Relaxed structures from a DFT study of Si on C's site near the interface of nitrided SiO2 on the polar faces of 4H-SiC

They can include metastable forms and reference structures, such as a clean host or a free molecule. Learned potentials proposed many of the starting structures, and made any amorphous part.

A periodic cell (C82H3N13O62Si123, charge +3, net moment 1 μB), relaxed in HSE06:
283
Lattice="11.0972 0 0 -0.4268 11.089 0 -0.4669 -0.38 26.8402" pbc="T T T"
C 7.992 0.719 0.544
C 2.034 2.082 0.717
C 6.347 6.535 0.744
C 3.293 7.31 0.686
C 0.209 7.966 0.674
C 10.134 2.959 0.798
N 5.013 1.397 0.932
C 1.222 5.085 0.867
N 8.383 8.81 0.905
N 5.416 9.587 0.875
N 10.553 10.992 0.919
N 7.1 3.627 0.985
N 4.201 4.31 0.982
N 9.254 5.844 1.026
N 2.455 10.273 0.964
Si 7.111 10.033 1.246
Si 1.584 0.349 1.335
Si 9.726 1.159 1.286
Si 6.692 1.921 1.339
Si 3.768 2.615 1.334
Si 5.036 7.873 1.267
Si 1.995 8.57 1.317
Si 10.052 9.307 1.279
Si 4.154 10.778 1.342
Si 0.769 3.357 1.401
Si 8.781 4.154 1.422
Si 5.851 4.801 1.428
Si 2.953 5.539 1.418
Si 8.053 7.095 1.398
Si -0.156 6.27 1.458
C 9.677 1.151 3.206
C 6.715 1.875 3.242
C 3.727 2.627 3.245
C 4.999 7.793 3.196
C 2.002 8.515 3.238
C 10.128 9.258 3.218
C 7.136 10.046 3.188
C 4.16 10.745 3.241
C 1.587 0.407 3.278
C 0.75 3.369 3.282
C 8.835 4.107 3.299
C 5.863 4.853 3.302
C 2.888 5.588 3.296
C -0.115 6.313 3.319
C 7.983 7.078 3.281
Si 3.34 0.906 3.819
Si 0.273 1.656 3.814
Si 0.722 9.743 3.819
Si 8.837 10.505 3.834
Si 6.292 0.159 3.868
Si 8.405 2.377 3.878
Si 5.443 3.117 3.879
Si 2.461 3.856 3.888
Si 10.543 4.59 3.906
Si 7.563 5.349 3.91
Si 4.591 6.084 3.895
Si 1.593 6.801 3.901
Si 9.69 7.553 3.898
Si 6.703 8.315 3.852
Si 3.723 9.021 3.85
C 3.354 0.914 5.742
C 0.269 1.663 5.743
C 6.286 0.151 5.78
C 8.412 2.366 5.78
C 5.449 3.118 5.775
C 2.452 3.854 5.786
C 10.545 4.598 5.793
C 7.565 5.34 5.796
C 4.585 6.079 5.791
C 1.589 6.81 5.8
C 9.689 7.558 5.791
C 6.698 8.294 5.77
C 3.719 9.017 5.772
C 0.73 9.752 5.81
C 8.837 10.494 5.753
Si 1.611 0.448 5.959
Si 9.666 1.116 6.381
Si 6.707 1.874 6.404
Si 3.754 2.65 6.375
Si 0.735 3.387 6.372
Si 8.832 4.099 6.395
Si 5.865 4.845 6.407
Si 2.885 5.584 6.398
Si -0.132 6.328 6.4
Si 7.977 7.059 6.41
Si 5.005 7.791 6.41
Si 2.035 8.514 6.418
Si 10.089 9.269 6.416
Si 7.129 10.004 6.398
Si 4.166 10.727 6.392
Si 1.566 0.347 8.28
C 9.627 1.119 8.269
C 6.688 1.873 8.3
C 3.801 2.667 8.27
C 0.702 3.4 8.265
C 8.824 4.091 8.273
C 5.869 4.839 8.3
C 2.88 5.551 8.286
C -0.149 6.329 8.281
C 7.965 7.027 8.307
C 4.993 7.775 8.312
C 2.01 8.462 8.326
C 10.058 9.204 8.314
C 7.136 9.991 8.301
C 4.186 10.724 8.305
Si 7.935 0.634 8.944
Si 2.126 2.412 8.904
Si 10.066 2.84 8.871
Si 7.131 3.597 8.937
Si 1.152 5.154 8.889
Si 9.257 5.801 8.937
Si 5.007 1.373 8.955
Si 4.196 4.373 8.951
Si 6.279 6.54 8.952
Si 3.314 7.233 8.975
Si 0.273 8.015 8.981
Si 8.373 8.721 8.957
Si 5.464 9.468 8.962
Si 2.662 10.013 9.088
Si 10.273 10.885 9.057
C 2.025 2.037 10.73
C 10.059 2.816 10.714
C 1.154 5.099 10.742
C 7.97 0.62 10.836
C 4.987 1.349 10.838
C 7.127 3.586 10.827
C 9.263 5.788 10.834
C 6.265 6.529 10.843
C 8.397 8.756 10.844
C -0.166 -0.134 10.91
C 4.141 4.313 10.851
C 3.276 7.245 10.868
C 0.268 8.007 10.877
C 5.411 9.466 10.852
C 2.444 10.183 10.921
Si 0.675 3.344 11.128
Si 8.845 4.056 11.447
Si 1.56 0.353 11.527
Si 9.671 1.138 11.482
Si 6.696 1.868 11.461
Si 3.728 2.585 11.481
Si 5.864 4.809 11.498
Si 2.837 5.516 11.511
Si -0.139 6.262 11.508
Si 7.977 7.026 11.458
Si 4.983 7.731 11.519
Si 1.972 8.442 11.536
Si 10.086 9.238 11.534
Si 7.114 9.985 11.482
Si 4.167 10.716 11.511
C 0.77 3.271 12.848
C 6.683 1.869 13.317
C 7.994 7.037 13.31
C 9.719 1.154 13.357
C 3.69 2.586 13.367
C 8.907 4.026 13.351
C 5.906 4.811 13.397
C 2.823 5.476 13.43
C -0.127 6.222 13.443
C 4.965 7.7 13.423
C 1.964 8.45 13.391
C 10.102 9.282 13.416
C 7.104 9.991 13.355
C 4.142 10.691 13.373
C 1.593 0.382 13.483
Si 0.357 1.803 13.893
Si 2.224 3.711 13.886
Si -0.375 4.362 13.885
Si 7.666 5.312 13.941
Si 6.259 0.149 13.978
Si 3.337 0.865 14.021
Si 8.4 2.343 13.951
Si 5.427 3.111 14.013
Si 9.668 7.553 13.99
Si 6.696 8.242 13.991
Si 3.681 8.956 13.954
Si 8.793 10.532 13.978
Si 4.552 5.939 14.073
Si 1.565 6.701 14.115
Si 0.712 9.704 14.098
C 0.737 3.272 15.149
O 7.974 5.423 15.538
H 6.705 8.239 15.468
O 3.633 0.961 15.63
O 8.383 2.183 15.578
O 3.476 8.922 15.562
O 8.536 10.734 15.595
N 6.295 0.411 15.701
O 4.542 5.656 15.696
N 9.5 7.75 15.685
N 5.362 3.095 15.755
N 0.733 9.397 15.822
N 1.636 6.768 15.87
Si 7.914 0.752 16.226
H 0.693 3.259 16.236
Si 5.046 1.46 16.315
Si 2.129 8.411 16.318
Si 8.997 6.287 16.456
O 10.377 5.415 16.678
Si -0.624 8.753 16.721
Si 5.008 4.489 16.76
Si 0.616 6.226 17.2
O 6.125 5.174 17.71
O 0.032 7.655 17.721
O 7.901 0.872 17.792
O 3.911 3.92 17.838
O 8.228 6.739 17.761
O 2.587 8.4 17.832
O 9.78 9.68 17.834
O 4.894 1.516 17.917
Si 6.877 6.338 18.548
O 1.161 5.632 18.617
O 5.97 7.668 18.701
O 0.276 0.642 18.832
Si 3.982 2.582 18.773
O 2.507 1.973 18.958
Si 10.013 10.462 19.233
Si 7.615 0.367 19.298
O 6.019 10.331 19.318
Si 2.466 8.842 19.372
O 2.064 10.404 19.364
Si 1.718 0.725 19.572
Si 5.534 8.83 19.748
O 8.994 -0.279 19.779
O 7.444 5.795 19.945
Si 0.685 6.358 20.039
O 3.945 8.761 19.991
O 10.15 6.191 20.122
O 1.424 7.82 20.087
O 7.415 1.712 20.158
O 4.612 2.8 20.229
O -0.376 9.809 20.572
Si 8.813 5.5 20.76
O 8.929 3.876 20.865
O 1.427 0.855 21.171
O 6.219 8.457 21.152
Si 7.918 2.701 21.348
O 1.203 5.649 21.403
Si 5.126 2.619 21.747
Si 0.211 10.677 21.834
O 6.546 3.38 21.9
O 5.423 1.078 22.17
O 8.583 6.118 22.227
O 7.605 10.427 22.167
O 8.646 1.84 22.516
Si 6.612 9.211 22.506
O 10.532 0.059 22.778
O 3.994 3.136 22.761
O 1.258 9.916 22.814
Si 8.978 0.332 22.998
Si 1.307 5.782 23
O 5.328 9.817 23.27
O 7.35 8.164 23.445
Si 5.28 0.238 23.54
Si 7.737 6.614 23.484
O 2.363 6.917 23.454
O 1.838 4.378 23.565
O 6.401 5.719 23.678
O -0.077 6.139 23.748
O 3.727 0.214 23.902
Si 3.198 3.677 24.038
Si 2.033 10.36 24.165
O 8.634 0.028 24.574
O 4.589 7.33 24.739
O 6.138 0.876 24.788
O 4.203 4.695 24.797
Si 5.3 5.874 24.829
O 8.641 6.545 24.809
Si 2.993 7.534 24.791
O 2.546 9.057 24.954
O 1.514 0.141 25.149
O 2.664 2.553 25.085
Si 10.129 6.069 25.085
O -0.045 2.182 25.22
O 8.272 2.386 25.363
Si 7.604 0.883 25.486
O 9.99 4.495 25.492
Si 1.434 1.671 25.66
Si 9.738 2.933 25.806
O 2.524 6.725 26.141
O -0.296 7.159 26.135
O 6.13 5.87 26.22
H 0.794 4.716 26.617

A periodic cell (C82H3N13O62Si123, charge +2), relaxed in HSE06:
283
Lattice="11.0972 0 0 -0.4268 11.089 0 -0.4669 -0.38 26.8402" pbc="T T T"
C 7.991 0.73 0.547
C 2.033 2.094 0.718
C 3.293 7.324 0.696
C 0.209 7.979 0.683
C 10.133 2.97 0.801
C 6.346 6.549 0.752
N 5.012 1.409 0.935
C 1.221 5.098 0.868
N 8.384 8.821 0.911
N 5.415 9.598 0.88
N 10.552 11.003 0.919
N 7.099 3.639 0.985
N 4.2 4.322 0.983
N 9.254 5.856 1.027
N 2.455 10.284 0.966
Si 1.583 0.36 1.35
Si 9.726 1.168 1.296
Si 6.69 1.932 1.347
Si 3.767 2.627 1.345
Si 5.035 7.885 1.282
Si 1.995 8.584 1.331
Si 10.054 9.32 1.294
Si 7.111 10.042 1.257
Si 0.769 3.371 1.407
Si 8.78 4.167 1.429
Si 5.849 4.813 1.435
Si 2.952 5.553 1.426
Si 8.053 7.108 1.407
Si 4.152 10.788 1.355
Si -0.156 6.284 1.467
C 9.675 1.164 3.206
C 6.714 1.885 3.244
C 3.724 2.637 3.248
C 4.998 7.805 3.205
C 1.999 8.532 3.247
C 10.132 9.274 3.227
C 7.136 10.058 3.194
C 4.158 10.758 3.248
C 1.585 0.422 3.273
C 0.749 3.383 3.28
C 8.834 4.119 3.301
C 5.862 4.864 3.305
C 2.887 5.601 3.3
C -0.115 6.327 3.324
C 7.984 7.091 3.286
Si 3.331 0.915 3.838
Si 0.274 1.668 3.826
Si 0.726 9.768 3.848
Si 8.839 10.518 3.843
Si 6.289 0.169 3.877
Si 8.405 2.387 3.883
Si 5.441 3.127 3.884
Si 2.458 3.867 3.893
Si 10.543 4.604 3.909
Si 7.562 5.362 3.916
Si 4.59 6.095 3.902
Si 1.593 6.817 3.91
Si 9.692 7.569 3.907
Si 6.703 8.327 3.861
Si 3.721 9.034 3.865
C 3.351 0.923 5.747
C 0.261 1.683 5.731
C 6.285 0.158 5.785
C 8.408 2.378 5.782
C 5.449 3.128 5.776
C 2.449 3.864 5.787
C 10.54 4.615 5.793
C 7.564 5.352 5.799
C 4.585 6.087 5.795
C 1.589 6.824 5.806
C 9.691 7.574 5.797
C 6.699 8.304 5.775
C 3.72 9.026 5.781
C 0.736 9.779 5.83
C 8.839 10.506 5.757
Si 1.604 0.493 6.052
Si 9.665 1.131 6.387
Si 6.705 1.882 6.41
Si 3.754 2.655 6.373
Si 0.726 3.4 6.367
Si 8.83 4.11 6.398
Si 5.865 4.853 6.411
Si 2.884 5.592 6.405
Si -0.131 6.343 6.406
Si 7.98 7.071 6.417
Si 5.005 7.8 6.422
Si 2.036 8.529 6.443
Si 10.097 9.286 6.428
Si 7.133 10.013 6.409
Si 4.165 10.736 6.413
Si 1.577 0.325 8.343
C 9.603 1.129 8.272
C 6.677 1.876 8.303
C 3.795 2.656 8.265
C 0.693 3.416 8.26
C 8.821 4.099 8.274
C 5.869 4.838 8.302
C 2.886 5.545 8.29
C -0.146 6.342 8.286
C 7.97 7.032 8.312
C 5.002 7.772 8.318
C 2.032 8.445 8.341
C 10.072 9.216 8.321
C 7.15 9.987 8.307
C 4.22 10.706 8.318
Si 7.928 0.64 8.939
Si 2.112 2.436 8.876
Si 10.057 2.843 8.866
Si 7.127 3.596 8.936
Si 4.193 4.367 8.947
Si 1.151 5.163 8.885
Si 9.26 5.808 8.936
Si 5.002 1.357 8.95
Si 6.28 6.543 8.952
Si 3.313 7.235 8.973
Si 0.29 8.031 8.981
Si 8.387 8.731 8.957
Si 5.473 9.475 8.958
Si 10.266 10.918 9.05
Si 2.649 10.044 9.087
C 2.018 2.014 10.693
C 10.057 2.811 10.711
C 1.157 5.091 10.74
C 7.97 0.616 10.836
C 4.989 1.334 10.838
C 7.128 3.58 10.828
C 4.142 4.3 10.848
C 9.268 5.785 10.835
C 6.271 6.521 10.845
C 8.403 8.752 10.848
C -0.17 -0.136 10.915
C 3.284 7.234 10.874
C 0.279 8.006 10.882
C 5.42 9.458 10.857
C 2.459 10.166 10.95
Si 0.676 3.331 11.115
Si 8.847 4.052 11.441
Si 1.569 0.325 11.514
Si 9.672 1.13 11.48
Si 6.696 1.858 11.456
Si 3.73 2.567 11.464
Si 5.865 4.801 11.492
Si 2.842 5.509 11.505
Si -0.131 6.261 11.502
Si 7.982 7.022 11.454
Si 4.989 7.724 11.514
Si 1.99 8.439 11.54
Si 10.092 9.235 11.53
Si 7.118 9.977 11.479
Si 4.168 10.694 11.515
C 0.774 3.262 12.836
C 6.685 1.862 13.318
C 8.909 4.021 13.347
C 7.999 7.03 13.311
C 9.72 1.15 13.358
C 3.689 2.574 13.357
C 5.909 4.804 13.395
C 2.827 5.466 13.429
C -0.122 6.215 13.442
C 4.971 7.693 13.425
C 1.97 8.437 13.403
C 10.107 9.276 13.418
C 7.111 9.986 13.357
C 4.151 10.682 13.383
C 1.595 0.375 13.483
Si 0.362 1.796 13.884
Si 8.404 2.339 13.946
Si 2.225 3.701 13.875
Si -0.368 4.35 13.871
Si 7.67 5.305 13.936
Si 6.263 0.141 13.977
Si 3.34 0.854 14.015
Si 5.426 3.103 14.002
Si 9.675 7.545 13.985
Si 6.702 8.237 13.989
Si 3.688 8.948 13.957
Si 8.798 10.528 13.976
Si 4.556 5.933 14.066
Si 1.569 6.692 14.113
Si 0.718 9.696 14.094
C 0.74 3.266 15.141
O 7.975 5.414 15.538
H 6.713 8.233 15.467
O 3.635 0.958 15.629
O 8.384 2.184 15.577
O 3.485 8.91 15.57
O 8.543 10.732 15.597
N 6.3 0.407 15.705
N 5.359 3.091 15.75
O 4.548 5.656 15.695
N 9.507 7.739 15.685
N 0.737 9.391 15.825
N 1.637 6.758 15.876
Si 7.919 0.751 16.22
H 0.699 3.253 16.227
Si 5.049 1.456 16.308
Si 2.132 8.402 16.313
Si 9 6.278 16.451
O 10.377 5.406 16.693
Si -0.619 8.744 16.718
Si 5.008 4.484 16.75
Si 0.617 6.221 17.201
O 6.121 5.167 17.713
O 0.033 7.648 17.727
O 7.91 0.873 17.789
O 3.912 3.918 17.834
O 8.229 6.731 17.759
O 2.583 8.4 17.832
O 9.781 9.669 17.836
O 4.896 1.514 17.914
Si 6.878 6.333 18.541
O 1.161 5.631 18.625
O 5.973 7.666 18.699
O 0.278 0.636 18.826
Si 3.984 2.58 18.765
O 2.507 1.972 18.954
Si 10.014 10.457 19.228
Si 7.619 0.368 19.291
O 6.023 10.331 19.314
Si 2.466 8.841 19.37
O 2.069 10.406 19.373
Si 1.718 0.725 19.568
Si 5.537 8.83 19.743
O 8.997 -0.278 19.778
O 7.441 5.798 19.945
Si 0.683 6.362 20.041
O 3.948 8.76 19.987
O 10.147 6.196 20.126
O 1.426 7.823 20.092
O 7.416 1.711 20.155
O 4.609 2.798 20.225
O -0.376 9.811 20.572
Si 8.809 5.504 20.76
O 8.927 3.878 20.862
O 6.219 8.462 21.15
O 1.42 0.863 21.166
Si 7.916 2.703 21.344
O 1.196 5.657 21.408
Si 5.122 2.623 21.744
Si 0.209 10.683 21.833
O 6.544 3.385 21.891
O 5.424 1.085 22.17
O 8.579 6.116 22.229
O 7.605 10.431 22.165
O 8.642 1.844 22.513
Si 6.611 9.216 22.504
O 10.528 0.064 22.775
O 3.992 3.145 22.757
O 1.258 9.928 22.812
Si 8.974 0.337 23.001
Si 1.302 5.792 23.006
O 5.327 9.823 23.266
O 7.349 8.167 23.439
Si 5.282 0.245 23.542
Si 7.737 6.617 23.488
O 2.354 6.93 23.458
O 1.839 4.388 23.565
O 6.403 5.722 23.683
O -0.082 6.145 23.755
O 3.727 0.224 23.898
Si 3.197 3.684 24.039
Si 2.033 10.372 24.166
O 8.629 0.031 24.574
O 4.587 7.338 24.717
O 6.141 0.882 24.787
O 4.204 4.702 24.793
Si 5.298 5.884 24.832
O 8.641 6.557 24.811
Si 2.991 7.544 24.795
O 2.549 9.069 24.949
O 1.512 0.155 25.143
O 2.663 2.559 25.08
Si 10.128 6.078 25.097
O -0.044 2.195 25.221
O 8.275 2.389 25.36
Si 7.605 0.888 25.497
O 9.984 4.502 25.491
Si 1.433 1.681 25.669
Si 9.738 2.94 25.815
O 2.533 6.739 26.145
O -0.297 7.171 26.14
O 6.122 5.892 26.222
H 0.796 4.734 26.619

A periodic cell (C82H3N13O62Si123, charge +2, net moment 2 μB), relaxed in HSE06:
283
Lattice="11.0972 0 0 -0.4268 11.089 0 -0.4669 -0.38 26.8402" pbc="T T T"
C 7.993 0.707 0.544
C 2.036 2.07 0.713
C 6.346 6.523 0.746
C 3.295 7.298 0.682
C 0.21 7.953 0.671
C 10.135 2.947 0.8
N 5.015 1.385 0.929
C 1.223 5.072 0.865
N 8.379 8.794 0.895
N 5.416 9.572 0.869
N 10.551 10.978 0.909
N 7.102 3.615 0.984
N 4.203 4.298 0.976
N 9.254 5.831 1.023
N 2.457 10.258 0.953
Si 7.111 10.017 1.246
Si 1.585 0.333 1.34
Si 9.729 1.143 1.291
Si 6.691 1.909 1.344
Si 3.769 2.603 1.34
Si 5.036 7.859 1.272
Si 1.999 8.554 1.313
Si 10.05 9.293 1.279
Si 4.154 10.763 1.344
Si 0.771 3.344 1.407
Si 8.782 4.142 1.428
Si 5.851 4.788 1.431
Si 2.955 5.527 1.419
Si 8.052 7.083 1.399
Si -0.155 6.258 1.461
C 9.679 1.139 3.204
C 6.716 1.863 3.243
C 3.727 2.613 3.241
C 5 7.78 3.197
C 2.004 8.497 3.22
C 10.124 9.242 3.202
C 7.137 10.034 3.186
C 4.161 10.733 3.235
C 1.588 0.388 3.261
C 0.753 3.353 3.282
C 8.837 4.094 3.302
C 5.864 4.84 3.303
C 2.89 5.573 3.294
C -0.115 6.298 3.319
C 7.983 7.065 3.28
Si 3.334 0.89 3.824
Si 0.282 1.634 3.825
Si 3.72 9.01 3.847
Si 0.721 9.72 3.817
Si 8.841 10.492 3.832
Si 6.291 0.147 3.868
Si 8.409 2.362 3.882
Si 5.44 3.103 3.883
Si 2.462 3.84 3.893
Si 10.548 4.574 3.911
Si 7.564 5.337 3.914
Si 4.591 6.071 3.897
Si 1.596 6.789 3.898
Si 9.691 7.542 3.896
Si 6.704 8.304 3.853
C 3.352 0.9 5.725
C 0.276 1.644 5.738
C 0.724 9.714 5.745
C 6.287 0.142 5.779
C 8.414 2.356 5.783
C 5.446 3.107 5.778
C 2.453 3.842 5.788
C 10.55 4.583 5.797
C 7.565 5.33 5.799
C 4.586 6.07 5.792
C 1.591 6.796 5.797
C 9.688 7.545 5.79
C 6.698 8.287 5.77
C 3.717 9.009 5.768
C 8.84 10.484 5.75
Si 1.613 0.4 6.017
Si 9.676 1.108 6.384
Si 6.708 1.867 6.407
Si 3.748 2.63 6.383
Si 0.74 3.364 6.384
Si 8.836 4.089 6.399
Si 5.864 4.835 6.41
Si 2.884 5.571 6.402
Si -0.129 6.317 6.401
Si 7.979 7.051 6.411
Si 5.002 7.786 6.41
Si 2.025 8.508 6.404
Si 10.101 9.259 6.405
Si 7.132 9.998 6.398
Si 4.161 10.725 6.387
Si 1.553 0.364 8.252
C 9.629 1.119 8.273
C 6.688 1.873 8.303
C 3.796 2.665 8.277
C 0.711 3.397 8.277
C 8.827 4.089 8.277
C 5.868 4.839 8.304
C 2.881 5.553 8.29
C -0.146 6.328 8.284
C 7.967 7.028 8.309
C 4.992 7.777 8.311
C 2.006 8.47 8.319
C 10.062 9.208 8.31
C 7.136 9.992 8.301
C 4.181 10.728 8.304
Si 7.94 0.638 8.944
Si 2.124 2.375 8.941
Si 10.076 2.84 8.878
Si 7.132 3.599 8.939
Si 1.152 5.146 8.894
Si 9.26 5.802 8.938
Si 5.003 1.379 8.956
Si 4.192 4.367 8.953
Si 6.278 6.543 8.951
Si 3.309 7.239 8.969
Si 0.272 8.019 8.977
Si 8.378 8.727 8.952
Si 5.461 9.475 8.958
Si 2.651 10.025 9.079
Si 10.287 10.892 9.062
C 10.07 2.825 10.723
C 7.971 0.631 10.838
C 4.985 1.363 10.844
C 2.042 2.076 10.768
C 7.131 3.596 10.832
C 1.157 5.11 10.751
C 9.265 5.796 10.838
C 6.267 6.54 10.844
C 8.4 8.767 10.843
C -0.164 -0.119 10.916
C 4.146 4.327 10.858
C 3.275 7.259 10.867
C 0.268 8.017 10.877
C 5.41 9.478 10.852
C 2.441 10.199 10.915
Si 0.696 3.35 11.156
Si 1.567 0.381 11.52
Si 9.675 1.148 11.485
Si 6.695 1.877 11.46
Si 3.721 2.604 11.493
Si 8.853 4.063 11.452
Si 5.865 4.82 11.497
Si 2.839 5.53 11.51
Si -0.135 6.271 11.511
Si 7.98 7.037 11.455
Si 4.983 7.743 11.513
Si 1.971 8.459 11.529
Si 10.09 9.253 11.532
Si 7.115 9.995 11.476
Si 4.163 10.729 11.505
C 0.739 3.312 12.875
C 6.678 1.882 13.32
C 7.992 7.051 13.311
C 9.715 1.17 13.364
C 3.686 2.607 13.382
C 8.899 4.042 13.362
C 5.903 4.826 13.401
C 2.819 5.492 13.434
C 4.962 7.714 13.423
C 1.961 8.469 13.39
C 10.1 9.298 13.417
C 7.102 10.005 13.353
C 4.137 10.706 13.373
C 1.588 0.404 13.488
C -0.133 6.241 13.452
Si 0.352 1.829 13.905
Si 2.21 3.728 13.898
Si -0.38 4.376 13.908
Si 7.662 5.326 13.941
Si 3.679 8.971 13.949
Si 6.255 0.161 13.972
Si 3.332 0.883 14.021
Si 8.396 2.357 13.953
Si 5.421 3.126 14.014
Si 9.668 7.569 13.988
Si 6.694 8.257 13.986
Si 8.791 10.547 13.975
Si 4.548 5.952 14.072
Si 1.561 6.718 14.11
Si 0.71 9.726 14.093
C 0.733 3.288 15.182
O 7.964 5.444 15.543
H 6.703 8.254 15.464
O 3.632 0.97 15.634
O 8.377 2.194 15.583
O 3.476 8.933 15.562
O 8.533 10.742 15.596
N 6.292 0.417 15.701
O 4.542 5.666 15.7
N 9.496 7.767 15.687
N 5.365 3.104 15.761
N 0.732 9.414 15.823
N 1.632 6.785 15.872
Si 7.91 0.759 16.22
Si 5.046 1.469 16.311
H 0.71 3.262 16.269
Si 2.126 8.427 16.312
Si 8.991 6.306 16.453
O 10.368 5.434 16.688
Si -0.625 8.767 16.717
Si 5.007 4.496 16.757
Si 0.612 6.244 17.195
O 6.123 5.178 17.714
O 0.031 7.672 17.724
O 7.898 0.874 17.789
O 3.914 3.928 17.843
O 8.225 6.755 17.765
O 2.584 8.423 17.83
O 9.777 9.692 17.834
O 4.894 1.52 17.917
Si 6.876 6.343 18.546
O 1.159 5.645 18.612
O 5.965 7.67 18.705
O 0.279 0.651 18.833
Si 3.986 2.588 18.771
O 2.509 1.983 18.966
Si 10.014 10.472 19.23
Si 7.615 0.372 19.293
O 6.022 10.332 19.323
Si 2.464 8.851 19.371
O 2.067 10.415 19.381
Si 1.719 0.736 19.578
O 8.997 -0.264 19.781
Si 5.532 8.832 19.751
O 7.443 5.798 19.944
Si 0.684 6.365 20.034
O 3.943 8.766 19.992
O 10.148 6.196 20.121
O 1.424 7.828 20.088
O 7.411 1.716 20.155
O 4.618 2.798 20.229
O -0.377 9.817 20.569
Si 8.812 5.502 20.757
O 8.928 3.876 20.862
O 1.419 0.867 21.175
O 6.216 8.455 21.154
Si 7.919 2.7 21.347
O 1.201 5.651 21.395
Si 5.13 2.613 21.747
Si 0.21 10.681 21.834
O 6.548 3.378 21.902
O 5.432 1.073 22.169
O 8.583 6.114 22.225
O 7.61 10.419 22.163
O 8.647 1.834 22.509
Si 6.615 9.206 22.508
O 10.531 0.055 22.781
O 3.994 3.124 22.758
O 1.262 9.917 22.804
Si 8.976 0.328 23
Si 1.304 5.777 22.995
O 5.334 9.815 23.272
O 2.356 6.914 23.448
O 7.353 8.157 23.443
Si 5.285 0.236 23.541
O 1.84 4.371 23.549
Si 7.739 6.606 23.486
O 6.405 5.709 23.676
O -0.081 6.124 23.742
O 3.729 0.21 23.893
Si 3.195 3.668 24.034
Si 2.036 10.356 24.16
O 8.626 0.018 24.571
O 4.591 7.322 24.708
O 6.139 0.874 24.788
O 4.204 4.687 24.785
Si 5.3 5.867 24.826
O 8.644 6.536 24.807
Si 2.995 7.525 24.785
O 2.552 9.051 24.939
O 1.516 0.136 25.138
O 2.659 2.546 25.076
Si 10.132 6.056 25.087
O -0.045 2.171 25.217
O 8.275 2.374 25.361
Si 7.604 0.874 25.496
O 9.989 4.481 25.485
Si 1.433 1.662 25.664
Si 9.74 2.921 25.813
O 2.539 6.712 26.13
O -0.29 7.144 26.129
O 6.122 5.868 26.216
H 0.796 4.704 26.616
